Computed values

When Ta3NbC4 (space group Cmmm) is calculated with PBEsol, the electronic density of states near the Fermi level (within about 0.2 eV) is 0.323 states/eV per atom.
We ran rSCAN on Ba2HfVO6 (space group P4/mmm) and found that its electronic density of states near the Fermi level (within about 0.2 eV) is 0.205 states/eV per atom, its spin polarisation of the electronic states near the Fermi level is 100 % and its highest spin magnetic moment among all atomic sites is 1.034 μ_B.
We ran LDA on CrPbO4 (space group Cmmm) and found that its electronic density of states near the Fermi level (within about 0.2 eV) is 0.417 states/eV per atom, its spin polarisation of the electronic states near the Fermi level is 92.96 % and its highest spin magnetic moment among all atomic sites is 1.856 μ_B.
We ran r2SCAN+rVV10 on CoAgCu2 (space group Pmm2) (ε_[001] = +1.6%, uniaxial) and found that its electronic density of states near the Fermi level (within about 0.2 eV) is 0.859 states/eV per atom, its Fermi-surface average of vF is 2.933 10⁵ m/s, its spin polarisation of the electronic states near the Fermi level is -65.71 % and its highest spin magnetic moment among all atomic sites is 1.821 μ_B.
When NiCdSb3 (space group I4mm) is calculated with PBEsol (remark: doubtful), the electronic density of states near the Fermi level (within about 0.2 eV) is 0.604 states/eV per atom.
We ran PBE on B2 CoAl (space group Pm-3m) (+1% biaxial strain in the (110) plane) and found that its electronic density of states near the Fermi level (within about 0.2 eV) is 0.457 states/eV per atom, its Fermi-surface average of vF is 3.007 10⁵ m/s, its energy relative to the unstrained structure is 2.779 meV/atom and its avg. in-plane stress (+ = tension) is 3.692 GPa.
When LiAu2 (space group P6/mmm) is calculated with r2SCAN, the electronic density of states near the Fermi level (within about 0.2 eV) is 0.249 states/eV per atom and the Fermi-surface average of vF is 12.31 10⁵ m/s.
We ran PBEsol on TiPdSi2 (space group P2_1/m) (under 9 GPa pressure) and found that its electronic density of states near the Fermi level (within about 0.2 eV) is 0.324 states/eV per atom.